DFT results

Formula  Case  Method  Remark  E_ads (negative for stable adsorption) [eV]
MeOH adsorbed on α-cristobalite SiO2(101) with 4.9 F per nm²  coverage 0.61 per nm², intact  r2SCAN+rVV10  not checked against measurements  -0.44